Computed values

When a MnAgAl<sub>2</sub>(110) slab in P4/mmm (film thickness 3.9 Å) is calculated with r2SCAN+SOC, the largest local magnetic moment (spin contribution) is 3.777 μB and the maximum magnitude of the site-projected orbital moment is 0.006 μB.
When Zr<sub>3</sub>NbC<sub>2</sub>N<sub>2</sub> in P-6m2 is calculated with DFT-HSE06 (remark: doubtful: it includes the strain energy of another functional's geometry), the ΔE<sub>f</sub> is -1.27 eV per atom.
When CsRbNiCl<sub>5</sub> in Imm2 is calculated with WC, the largest local magnetic moment (spin contribution) is 0.649 μB.
We ran EAM (force field) on a FeCo<sub>2</sub>Pt<sub>5</sub>Ni<sub>2</sub>(110) slab in P2/m (film thickness 6.9 Å) and found that its specific surface energy is 2.71 J/m².